Calculated properties

- SnPbGe₄Si₁₀ (space group Amm2), +1.5% equibiaxial strain in (010), other strain components zero: GGA-PBEsol (remark: doubtful: the gap is so narrow that the bands may be inverted) mean electron mass 0.14 m_e